With r2SCAN meta-GGA, we obtain for K3V(O2)4 (I-42m, #121) (NSP calculation) a formation energy of -1.43 eV per atom.

Calculations on NaFe3O5 (Cc) with GGA-PBE yield a density of 3.51 g/cm³, an energy above competing phases of 13 meV/atom and a cohesive energy of 4.87 eV/atom.

With r2SCAN+D4, we obtain for SiH3F (Pnma, #62) a density of 1.29 g/cm³ and an energy above competing phases of 38 meV/atom.

Calculations on AgTa2F12 (P-1, #2) with r2SCAN+rVV10 (remark: the magnetic order is undecided) yield a net magnetic moment of 0.07 μB per atom.

With r2SCAN+rVV10 with independent particles and HSE06's gap, we obtain for Ag3Au3Sb2S6 (P1, #1) (gap: HSE06, wavelength: 589, thickness: 500) an electronic permittivity by independent particles of 9.23.

With r2SCAN meta-GGA, we obtain for IrF5 (C222_1, #20) a net magnetic moment of 0.00 μB per atom.

With diffusion Monte Carlo on cohesion (with LDA's fixed nodes), we obtain for BaCa2P2 (P-3m1, #164) a cohesive energy by diffusion Monte Carlo of 3.81 eV per atom.

Calculations on Sm3Y3MoTe2 (P-62m, #189) with r2SCAN meta-GGA (remark: 4f moments left out; the magnetic order is undecided) yield a net magnetic moment of 0.12 μB per atom.

Calculations on ScMn2FeIr4 (Cmmm) (double counting: fixed, kelvin: 600) with PBEsol+DMFT at 600 K with a fixed double counting yield a magnetic ions' share of the states at the poorer edge of the gap by DMFT, taken as 0 if there is no gap or a wide band sets it of 0.0 %.

Calculations on Ba4PbO5 (I4, #79) with r2SCANh yield a computed band gap of 3.30 eV.

Calculations on VWB (Pnma, #62) with r2SCAN meta-GGA yield a density of 12.13 g/cm³, an energy above competing phases of 82 meV/atom, a cohesive energy of 6.81 eV/atom and a states at Fermi level of 0.30 per eV per atom.

Calculations on CsLiCd2S3 (Pmm2) with HSE06 hybrid DFT yield a net magnetic moment of 0.00 μB per atom.

Calculations on Pb2Bi2O4Te (I41/amd) with HSE06 hybrid DFT yield a computed least direct gap of 1.49 eV.

With r2SCAN meta-GGA, we obtain for anti-Ruddlesden-Popper Ca4Sb2O a density of 3.90 g/cm³, an energy above competing phases of -71 meV/atom and a cohesive energy of 4.18 eV/atom.

Calculations on TiTcO4 (I4_1md, #109) with r2SCAN meta-GGA yield a computed band gap of 0.50 eV.

Calculations on CaAc2P2 (P4/nmm, #129) with r2SCAN meta-GGA yield a formation energy of -1.39 eV per atom.

Calculations on PbBiF5 (P4/nmm, #129) with r2SCAN+rVV10 yield a density of 8.42 g/cm³, an energy above competing phases of 62 meV/atom and a cohesive energy of 4.03 eV/atom.

With HSE06 hybrid DFT, we obtain for ZnMoTeO6 (P2_12_12, #18) a computed band gap of 4.13 eV.

Calculations on EuRhAs (I4_1md, #109) with r2SCAN meta-GGA yield a bulk modulus of 96 GPa.

Calculations on Na3Fe4O8 (C2/m, #12) with r2SCAN+U (remark: the magnetic order is undecided) yield a largest atomic moment of 4.00 μB, a magnetisation of 0.76 T and a lead of parallel spins over the best other order of -23 meV per magnetic atom.

Calculations on Mg3Ir5B2 (P4/mbm) with GGA-PBE yield a density of 13.01 g/cm³, an energy above competing phases of -20 meV/atom, a cohesive energy of 5.79 eV/atom and a states at Fermi level of 0.37 per eV per atom.

Calculations on Li2BaAs (Pmmn, #59) with r2SCAN+rVV10 yield a density of 3.89 g/cm³ and a cohesive energy of 2.93 eV/atom.

Calculations on TlAgCdSe2 (P2/m, #10) with r2SCAN+rVV10 yield a density of 7.33 g/cm³, an energy above competing phases of 32 meV/atom and a cohesive energy of 2.89 eV/atom.

Calculations on LiRhGeO4 (Imma, #74) (metal: Li) with r2SCAN meta-GGA yield a reduction limit against Li of 2.59 V, a capacity for Li of the first step of reduction of 163 mAh/g, an oxidation limit against Li of 3.45 V and a capacity for Li of the first step of oxidation of 109 mAh/g.

Calculations on Ag2BaS2 (P-3m1, #164) with r2SCAN meta-GGA yield a density of 5.75 g/cm³, an energy above competing phases of 19 meV/atom and a cohesive energy of 3.79 eV/atom.

Calculations on AlSn2PO6 (P-31c) with r2SCAN meta-GGA yield a net magnetic moment of 0.00 μB per atom.

Calculations on LiOsWO6 (P4_2nm, #102) with r2SCAN+rVV10 yield a density of 8.19 g/cm³, an energy above competing phases of 34 meV/atom and a cohesive energy of 5.84 eV/atom.

With HSEsol, we obtain for Rb2S2 (Immm, #71) a computed band gap of 2.74 eV.

Calculations on CaBiF7 (P21/m) with r2SCAN meta-GGA (remark: the crystal is unstable) yield an energy to give off F2 of 1.40 eV per molecule.

Calculations on La2MnFeSi4 (Amm2, #38) with r2SCAN meta-GGA yield a volume of 19.1 Å³ per atom.

Calculations on Na2Fe2MoO5 (P2_1, #4) with r2SCAN+U yield a density of 5.02 g/cm³ and an energy above competing phases of 18 meV/atom.

Calculations on Rb2CuInCl6 (Fm-3m, #225) with r2SCAN meta-GGA yield a density of 3.62 g/cm³, an energy above competing phases of 21 meV/atom and a cohesive energy of 3.17 eV/atom.